r²SCAN gives a sheet of ZrSeHI (two layers, parallel, Se over Zr) (remark: doubtful) an ionisation energy of 3.07 eV.